First-principles data

hybrid DFT (HSE06) run on (10-10) rhombohedral Au3Sr surface (R-3m, no. 166), 12.1 Å film finished: electronic density of states near the Fermi level (within about 0.2 eV) = 0.247 states/eV per atom
DFT (r2SCAN) run on Y2ZnSn (P21/m), (010) surface, 8.4 Å film finished: electronic density of states near the Fermi level (within about 0.2 eV) = 0.858 states/eV per atom
DFT (PBEsol) run on (110) orthorhombic Pb5Ba3 surface (Cmcm, no. 63), 14.0 Å film finished: electronic density of states near the Fermi level (within about 0.2 eV) = 0.543 states/eV per atom
DFT (r2SCAN) run on AuSnSb (Pbca), (001) surface, 6.6 Å film finished: electronic density of states near the Fermi level (within about 0.2 eV) = 0.340 states/eV per atom
hybrid DFT (HSE06) run on (100) monoclinic Nb3Hf2C2N3 surface (C2/m, no. 12), 4.6 Å film finished: electronic density of states near the Fermi level (within about 0.2 eV) = 0.429 states/eV per atom
DFT (LDA) run on tetragonal BiSrBaF2 (I4mm, no. 107) finished: electronic density of states near the Fermi level (within about 0.2 eV) = 0.168 states/eV per atom
hybrid DFT (HSE06) run on (010) orthorhombic Mo2WSi6 surface (Fmmm, no. 69), 7.8 Å film finished: electronic density of states near the Fermi level (within about 0.2 eV) = 0.255 states/eV per atom
HISS run on (10-10) hexagonal NiTaSi surface (P-62m, no. 189), 10.6 Å film finished: electronic density of states near the Fermi level (within about 0.2 eV) = 0.372 states/eV per atom
HSE03 run on Ag3Te2 (P-421m), (001) surface, 10.2 Å film finished: electronic density of states near the Fermi level (within about 0.2 eV) = 0.489 states/eV per atom
DFT (r2SCAN) run on Sc2RuCo (P4/mmm), (110) surface, 4.4 Å film finished: electronic density of states near the Fermi level (within about 0.2 eV) = 0.841 states/eV per atom, spin polarisation near the Fermi level = -28.67 %, largest on-site spin moment = 1.650 Bohr magnetons
r2SCAN+rVV10 run on trigonal Ge2Te3 (P-31m, no. 162), freestanding sheet, 2 layers (remark: doubtful) finished: electronic density of states near the Fermi level (within about 0.2 eV) = 0.347 states/eV per atom
hybrid DFT (HSE06) run on (10-10) hexagonal Zn3AuPt2Y3 surface (P-62m, no. 189), 12.6 Å film finished: electronic density of states near the Fermi level (within about 0.2 eV) = 0.562 states/eV per atom
DFT (LDA) run on (110) monoclinic Al7Ag3 surface (C2/m, no. 12), 11.5 Å film finished: electronic density of states near the Fermi level (within about 0.2 eV) = 0.379 states/eV per atom
DFT (PBEsol) run on (100) tetragonal RhCuLaGe2 surface (I-4m2, no. 119), 8.4 Å film finished: electronic density of states near the Fermi level (within about 0.2 eV) = 0.640 states/eV per atom
DFT (r2SCAN) run on (110) tetragonal Ru4VZr5 surface (P4/mmm, no. 123), 4.6 Å film (remark: not the ground state; doubtful) finished: electronic density of states near the Fermi level (within about 0.2 eV) = 0.815 states/eV per atom
DFT (PBEsol) run on tetragonal Cr2MoW3 (P4/mmm, no. 123) finished: electronic density of states near the Fermi level (within about 0.2 eV) = 0.569 states/eV per atom
GAM run on (100) monoclinic Ga2Cu4Au5 surface (C2/m, no. 12), 12.8 Å film finished: electronic density of states near the Fermi level (within about 0.2 eV) = 0.329 states/eV per atom
DFT (r2SCAN) run on (110) tetragonal Fe2MoV surface (P4/mmm, no. 123), 7.7 Å film finished: electronic density of states near the Fermi level (within about 0.2 eV) = 0.994 states/eV per atom
rev-vdW-DF2 run on FeAs4 (C2/m) finished: electronic density of states near the Fermi level (within about 0.2 eV) = 0.075 states/eV per atom
OFR2 run on (101) tetragonal ZnNb4Si surface (P4/mcc, no. 124), 7.8 Å film finished: electronic density of states near the Fermi level (within about 0.2 eV) = 0.885 states/eV per atom
DFT (r2SCAN) run on MnSi2, (001)-oriented slab, about 15 Å thick, with Au for the outermost Si finished: electronic density of states near the Fermi level (within about 0.2 eV) = 0.373 states/eV per atom, spin polarisation near the Fermi level = -10.45 %, largest on-site spin moment = 2.880 Bohr magnetons
DFT (PBEsol) run on (110) tetragonal Ti2ZrHfN4 surface (P4mm, no. 99), 6.6 Å film finished: electronic density of states near the Fermi level (within about 0.2 eV) = 0.366 states/eV per atom
DFT (r2SCAN) run on (101) tetragonal Fe2GdB2 surface (I4/mmm, no. 139), 13.4 Å film finished: electronic density of states near the Fermi level (within about 0.2 eV) = 0.440 states/eV per atom, spin polarisation near the Fermi level = 28.61 %, largest on-site spin moment = 7.001 Bohr magnetons
DFT (PBEsol) run on (110) tetragonal NiRu4Hf5 surface (P4/mmm, no. 123), 4.5 Å film (remark: doubtful) finished: electronic density of states near the Fermi level (within about 0.2 eV) = 0.572 states/eV per atom